Within DFT-r2SCAN, the Sc$_{2}$CoAl$_{4}$Ge$_{2}$ (101) surface (space group I4/mmm) (outermost layer Al, subsurface Ge) is found to have an outer atoms move out from slab middle (Al) of -0.10 Å.
Within DFT-HSE06, N on O's site in Ag2W2O7 (space group P-1) (site 2i at 0.11 0.14 1.0) is found to have a transition level above valence band (0/-1) of 0.74 eV and a transition level below conduction band (0/-1) of 2.12 eV.
the BaAu$_{2}$O$_{4}$ (001) surface (space group I4$_{1}$/a) (outermost layer a half-occupied layer of O, subsurface Ba) was studied in DFT-r2SCAN, where its work function equals 5.25 eV.
Within DFT-r2SCAN, the ordered Ta$_{0.5}$Nb$_{2.5}$Sb (100) surface (space group P$\bar{4}$m2) (outermost layer Nb$_{2}$Sb, subsurface Nb and, on the other side, outermost layer Nb, subsurface TaNbSb) is found to have a mean surface energy of 2.21 J/m² and a mean tensile surface stress averaged over directions of 2.3 N/m.
the La$_{2}$Pd$_{2}$Bi (100) surface (space group P4/mbm) (outermost layer a half-occupied layer of Bi, subsurface Pd) was studied in r²SCAN+rVV10, where its tensile surface stress averaged over directions equals 1.3 N/m.
Within r²SCAN with HSE06 band edges, a $\mathrm{H_{i}}$ center in chalcopyrite BeSnAs$_{2}$ (space group I$\bar{4}$2d) is found to have a transition level above valence band (+1/-1) of 0.83 eV and a transition level below conduction band (+1/-1) of 0.50 eV.
The (10-10) surface of HoNiAl (space group P-62m) (ending in Ho over Ni) was studied in DFT-r2SCAN, where its surface energy equals 1.69 J/m².
Cu on C's site in Si2(CN2)N2 (space group Aea2) (in equilibrium with the phases into which the crystal would decompose) was studied in r²SCAN with HSE06 band edges, where its formation energy with Fermi level in mid gap equals 4.93 eV.
the TcAl$_{6}$ (111) surface (space group Cmcm) (outermost layer Al, subsurface Al and 2 Al) was studied in DFT-r2SCAN, where its work function equals 4.35 eV.
the TlCrTe$_{2}$ (10$\bar{1}$1) surface (space group P$\bar{3}$m1) (outermost layer a half-occupied layer of Tl, subsurface Te) was studied in r²SCAN+rVV10, where its outer atoms move out from slab middle (Tl) equals -0.06 Å.
The (10-1) surface of Cs3AlAs2 (space group P21/c) (ending in Cs over Cs and 2 Cs, from the bulk band edges) was studied in DFT-HSE06, where its electron affinity equals 0.57 eV.
O vacancy in Ba3Y2O6 (space group I4/mmm) (site 8g at 0 0.5 0.08, in the growth that favours it most) was studied in r²SCAN with HSE06 band edges (remark: further charges may be stable), where its formation energy with Fermi level in mid gap equals -1.49 eV.